Task: estimate the DFT-r2SCAN result for Mo2 V3 (R3̄m) (at 3 GPa) (remark: without LO-TO splitting).
Answer: highest optical phonon frequency at Γ 284 cm^-1

Task: estimate the r2SCAN+SOC result for Fe2 Ge1 Si1 Y1 (I4mm) (+1.5% biaxial strain parallel to (001)).
Answer: density of states within about 0.2 eV of the Fermi energy 0.936 states/eV per atom

Q: What does DFT-PBEsol give for Y3Sc2InN6 (P2/m)?
A: The effective mass of electrons is 0.23 mₑ.

Q: What does SevenNet-0 (machine-learned potential) give for Mo1 Ta5 (P3̄m1)?
A: The ΔH_f is -0.11 eV atom⁻¹.